Mo₆IrAu (No. 200) was studied in DFT-PBE, where its cell parameter a equals 5.024 angstrom.
ordered Hf₀.₅Zr₀.₅C (112̄0) (No. 187) (10.0 Å thick layer) was studied in PW91 (remark: doubtful: it includes the strain energy of another functional's geometry), where its γ_surf equals 3.48 J m⁻².
NiHfO₃ (No. 148) was studied in r2SCAN0, where its calculated energy gap equals 6.57 eV.
Within DFT-PBE, a Mn dopant on a Ni site in RuCo₂Ni₂ (No. 166) (12.5% Mn doping) is found to have a cell parameter a of 2.565 angstrom, a lattice parameter c of 30.91 angstrom, a ⟨d⟩ from the doped site to its 12 NNs of 2.571 angstrom and a volumetric strain based on volume per atom of 0.710 %.